Computed values

| compound | symmetry | system | theory | remark | m_e* [mₑ] |
|---|---|---|---|---|---|
| C9H9ClO3 | P21 | 0.5 GPa | LDA | doubtful | 5.02 |